Simulation summary

With DFT (PBEsol), we obtain for a film with its surfaces parallel to the (111) planes of elemental cadmium (t ≈ 13 Å, outermost Cd atoms replaced with Sb) (remark: doubtful) a work function Φ of 4.37 eV.